First-principles data

Within transition-state theory on optB88-vdW//r2SCAN+rVV10, bis(cyclopentadienyl)ruthenium adsorbed on a full inhibitor layer of butylphosphonic acid (bound by BuPO3H2 + OH* → PC4H10O3* + H2O; 3.4 per nm²) on a-SiO2 with an OH site density of 4.1 sites/nm² (1.45 nm² supercell) (remark: not checked against measurements; one patch of a glass that a learned potential made; the slab has a lower form; with estimated vibrations) is found to have an E_a(molecular desorption, 250 °C) in the Arrhenius rate law of 0.92 eV, a log10 k_des (k_des in s⁻¹) for desorption of the intact molecule at 150 °C of 5.4, a log10 k_des (k_des in s⁻¹) for desorption of the intact molecule at 250 °C of 7.5 and a log10 k_des (k_des in s⁻¹) for desorption of the intact molecule at 350 °C of 8.9.